1. Si(100)-(2×1) with the dangling bond of each dimer atom saturated by H, band of the rock of CH3 bonded to Al (the 3rd highest in wavenumber of 3 such; one mode per cell) at the reacting site after the step Si-H* + AlMe3 → Si-AlMe2* + CH4, 1.2 nm² cell: rev-vdW-DF2 (remark: the product may have lower forms) harm. freq. 535 cm⁻¹
2. (0001) surface of β-Si<sub>3</sub>N<sub>4</sub> bearing 6.0 NH<sub>2</sub> and 6.0 NH per square nanometer, band of the N-H stretch of hydrogen-bonded NH bonded to two Si (mixed with the antisymmetric C-H stretch of CH2 bonded to C and Si; the lower in wavenumber of 2 such; 2 modes per cell) at the reacting site after the step N-H* + Si(nPr)Cl3 → N-Si(nPr)Cl2* + HCl, 1.5 nm² cell: rev-vdW-DF2 (remark: such values missed their lab check in r2SCAN+rVV10; the product may have lower forms) harmonic freq. (intensity-weighted avg.) 2935 cm⁻¹
3. amorphous Al2O3 with 7.2 OH per nm², band of the bend of OH bonded to two Al (the 4th highest in wavenumber of 6 such; one mode per cell), 1.1 nm² cell: r²SCAN+rVV10 (remark: such values missed their lab check in r2SCAN+rVV10; one small patch, and a learned potential made the glass) harm. freq. 924 cm⁻¹, harmonic wavenumber ν̃ of the deuterated analogue (D instead of H) 662 cm⁻¹
4. monoclinic HfO<sub>2</sub> in P2<sub>1</sub>/c, no. 14, nearest-neighbor H<sub>i</sub>–Ba<sub>Hf</sub> pair, charge -3, C1 symmetry, local vibrational mode: the highest of 3: r2SCAN (remark: may depend on the cell's size and k-points) harm. freq. 1334 cm⁻¹, wavenumber ν̃ in the harmonic approximation for ²H on the defect's H site 960 cm⁻¹
5. α-cristobalite SiO<sub>2</sub>(101) surface with 4.9 single silanol groups per nm², band of the antisymmetric Mo-Cl stretch of Cl bonded to Mo (one mode per cell) at the reacting site before the step O-MoCl4* + H2O → O-MoCl3(OH)* + HCl (earlier: MoCl5 binds at O-H and loses Cl as HCl), 1.6 nm² cell: r²SCAN+rVV10 (remark: such values missed their lab check in r2SCAN+rVV10; less sure, as it couples to atoms that were held) harm. freq. 430 cm⁻¹, harmonic wavenumber ν̃ of the deuterated analogue (D instead of H) 435 cm⁻¹
6. Ge(100)-(2×1) with the dangling bond of each dimer atom saturated by H, band of the antisymmetric C-H stretch of CH2 bonded to C and N (2 modes per cell) at the reacting site after the step Ge-H* + Hf(NEtMe)4 → Ge-Hf(NEtMe)3* + HNEtMe, 1.3 nm² cell: PBEsol (remark: the product may have lower forms) harmonic freq. (intensity-weighted avg.) 2876 cm⁻¹
7. 4H-SiC, nearest-neighbor H<sub>i</sub>–Be<sub>Si</sub> pair, 4H polytype, charge -1, nearly C3v symmetry, local vibrational mode: the 2nd highest of 4, mostly of atoms other than the defect's H and Be, in a phonon gap: PBEsol at r²SCAN's lattice (remark: its lab check passed, but had no case like this) harm. freq. 700 cm⁻¹